Simulation summary

Task: estimate the PW91 result for AlWN$_{2}$ [P3m1] (biaxial ε$_{∥}$ = -1.5%, (0001) plane).
Answer: average DOS within approximately ±0.2 eV of the Fermi level 0.664 states/eV per atom and ⟨v$_{F}$⟩ 2.403 10⁵ m/s

Task: estimate the DFT-LDA result for TaSi$_{4}$C$_{5}$ [R3m] (fixed GeSi$_{4}$C$_{5}$ cell).
Answer: average DOS within approximately ±0.2 eV of the Fermi level 0.270 states/eV per atom